- hexagonal lithium fluoride LiF (P6₃/mmc, hexagonal), partner: Li(001), face: (1 0 0): GGA-PBEsol work of adhesion to Li(001) by PBEsol 0.33 J/m²